Relaxed structures from a DFT study of a regular O atom near the interface of amorphous Al2O3 on SnO(001)

They can include metastable forms and reference structures, such as a clean host or a free molecule. Learned potentials proposed many of the starting structures, and made any amorphous part.

A reaction's end (Al50HO123Sn48, charge +1), relaxed in HSE06+D3(BJ):
222
Lattice="10.7281 0 0 0 10.7281 0 0 0 28.4067" pbc="T T T"
Sn 7.045 1.949 1.728
Sn 4.512 4.608 1.714
Sn 9.916 4.71 1.677
Sn 7.135 7.35 1.678
Sn 9.668 10.096 1.699
Sn 1.711 2.029 1.752
Sn 1.797 7.457 1.86
Sn 4.256 10.001 1.911
O 8.507 3.333 2.716
O 0.261 0.737 2.845
O 5.899 5.93 2.836
O 3.214 6.043 2.784
O 8.586 6.022 2.818
O 5.676 8.62 2.824
O 0.324 8.794 2.837
O 5.61 0.575 2.882
O 3.154 3.346 2.915
O 0.554 6.116 2.892
O 8.376 8.707 2.899
O 2.926 0.665 2.983
O 8.283 0.674 2.951
O 5.83 3.251 2.96
O 0.456 3.421 2.963
O 3.003 8.697 3.144
Sn 9.732 2.049 4.01
Sn 7.228 4.643 3.973
Sn 1.834 4.708 4.039
Sn 4.497 7.268 4.048
Sn 9.791 7.39 4.004
Sn 7.024 10.003 4.039
Sn 4.4 1.987 4.086
Sn 1.572 10.107 4.103
Sn 1.74 1.941 6.529
Sn 7.102 1.904 6.521
Sn 4.543 4.582 6.524
Sn 9.907 4.614 6.513
Sn 1.804 7.306 6.522
Sn 7.168 7.272 6.519
Sn 4.358 9.945 6.528
Sn 9.718 9.975 6.525
O 5.684 0.544 7.631
O 0.322 0.602 7.621
O 3.168 3.257 7.631
O 8.534 3.252 7.588
O 3.222 5.942 7.617
O 8.585 5.939 7.636
O 0.37 8.647 7.609
O 5.74 8.592 7.608
O 2.998 0.575 7.678
O 8.362 0.574 7.706
O 5.85 3.229 7.725
O 0.479 3.284 7.722
O 5.908 5.909 7.678
O 0.547 5.965 7.678
O 8.424 8.615 7.718
O 3.063 8.619 7.75
Sn 4.427 1.894 8.803
Sn 9.787 1.921 8.788
Sn 1.864 4.612 8.795
Sn 7.232 4.579 8.791
Sn 4.491 7.258 8.798
Sn 9.853 7.283 8.797
Sn 7.042 9.942 8.804
Sn 1.68 9.97 8.8
Sn 1.773 1.811 11.243
Sn 9.946 4.456 11.233
Sn 7.113 1.827 11.307
Sn 4.63 4.518 11.266
Sn 1.91 7.218 11.272
Sn 7.153 7.226 11.291
Sn 4.373 9.884 11.333
Sn 9.721 9.917 11.277
O 0.31 0.507 12.345
O 3.237 3.154 12.294
O 8.664 5.845 12.345
O 5.679 0.502 12.443
O 8.581 3.158 12.358
O 0.62 5.862 12.407
O 3.294 5.853 12.369
O 0.377 8.53 12.351
O 5.775 8.559 12.417
O 2.99 0.498 12.479
O 8.347 0.458 12.475
O 0.54 3.169 12.456
O 5.896 3.184 12.535
O 5.984 5.858 12.463
O 3.077 8.536 12.573
O 8.459 8.49 12.581
Sn 9.908 7.159 13.345
Sn 1.963 4.463 13.492
Sn 9.836 1.849 13.59
Sn 4.428 1.856 13.613
Sn 7.281 4.504 13.598
Sn 4.52 7.18 13.647
Sn 1.679 9.913 13.615
Sn 7.043 9.895 13.626
O 10.508 4.556 15.642
Al 10.421 6.515 15.874
O 1.526 6.258 16.071
O 3.089 8.813 16.448
Al 1.393 4.532 16.534
O 0.114 8.191 16.675
O 8.968 6.054 16.927
Al 1.887 7.721 16.951
O 2.604 3.486 17.058
Al 9.563 4.385 17.118
O 8.906 0.045 17.327
O 0.582 1.611 17.338
O 8.662 2.971 17.595
O 5.829 4.032 17.641
Al 9.887 9.29 17.645
Al 3.879 9.789 17.606
Al 2.201 2.008 17.832
O 3.4 0.703 17.934
Al 9.717 1.52 17.895
O 8.329 8.545 17.992
O 5.672 9.416 17.987
O 0.311 4.708 18.074
Al 7.354 10.219 18.192
Al 6.977 2.976 18.352
Al 8.382 6.848 18.382
O 4.394 6.699 18.478
O 6.722 1.238 18.707
O 1.754 7.104 18.662
O 6.777 6.634 18.904
Al 5.739 5.153 18.965
Al 5.565 7.909 18.966
O 3.086 9.317 19.136
O 0.002 9.43 19.215
Al 0.513 5.92 19.369
O 9.613 1.231 19.617
O 9.481 6.202 19.594
O 2.221 1.953 19.703
Al 3.236 6.183 19.664
Al 3.035 0.286 19.831
O 7.091 4.091 19.769
Al 1.592 8.587 19.934
O 7.695 10.134 19.985
O 1.899 5.037 20.237
O 4.56 5.135 20.375
Al 9.559 10.092 20.445
Al 6.439 0.788 20.468
O 4.574 0.601 20.687
O 5.708 8.407 20.697
Al 2.114 3.314 20.821
O 0.561 7.283 20.791
O 3.013 7.351 21.036
Al 10.011 2.02 21.084
O 1.9 9.992 21.101
O 8.957 8.482 21.31
O 6.28 2.307 21.425
Al 9.453 6.702 21.358
Al 7.288 3.906 21.509
Al 7.249 9.021 21.519
O 0.592 3.057 21.614
O 10.077 0.398 21.84
O 8.864 3.15 21.82
O 3.586 3.176 21.821
O 7.897 5.806 21.878
Al 4.468 7.95 21.883
Al 4.662 1.813 21.982
Al 4.345 4.881 22.142
Al 1.515 6.402 22.061
O 6.84 10.678 22.114
O 10.599 5.585 22.362
O 5.014 6.51 22.674
Al 2.102 9.457 22.746
Al 10.121 3.901 22.915
O 6.019 4.35 22.931
O 2.677 5.269 22.916
O 3.877 9.238 22.964
Al 6.75 6.38 23.083
O 6.938 8.246 23.092
O 1.532 7.815 23.231
Al 10.516 0.556 23.547
Al 7.371 0.582 23.621
O 4.516 1.156 23.63
O 1.382 10.595 23.847
O 10.488 2.275 23.923
O 8.943 10.679 24.119
O 7.231 2.233 24.158
O 9.101 4.359 24.337
Al 4.686 9.918 24.386
Al 5.916 3.442 24.485
Al 2.695 4.778 24.634
O 4.08 3.615 24.749
O 7.136 6.574 24.804
Al 1.475 7.399 24.931
Al 6.952 8.382 24.891
O 6.413 10.382 24.854
Al 3.742 1.786 25.127
O 1.097 4.252 25.179
O 5.155 8.357 25.245
Al 8.388 2.952 25.417
O 2.913 6.384 25.413
O 10.693 6.673 25.447
Al 0.494 2.505 25.557
O 2.107 1.806 25.7
Al 10.1 4.986 25.678
O 3.657 10.62 25.651
O 1.477 8.867 25.8
Al 1.703 10.684 25.817
O 10.708 0.548 25.944
O 6.921 3.966 25.873
Al 9.122 10.546 25.893
O 8.476 8.813 25.986
O 5.259 1.955 26.204
Al 7.065 5.67 26.313
Al 4.329 7.167 26.301
O 8.039 1.119 26.432
O 9.854 3.283 26.43
Al 6.393 0.554 26.494
Al 9.601 7.502 26.641
H 5.34 2.693 26.82
O 8.769 5.926 26.808
O 5.551 6.162 26.961
O 3.431 8.185 27.435
Al 3.892 9.928 27.465
Al 1.602 8.639 27.607
O 5.575 10.316 27.605
O 2.138 10.363 27.668
O 10.667 8.132 27.836
